DFT results

Calculations on the removal of one surface atom as SiF2(g) on Cl-terminated Si(111) surface, one Cl atop each top Si atom, after F substitution of 7.8 Cl nm⁻² (1.15 nm² surface cell) with r²SCAN+rVV10 (remark: not checked against measurements; an upper bound) yield a minimum removal energy over the sites sampled, any ligands coming from the surface of 5.18 eV.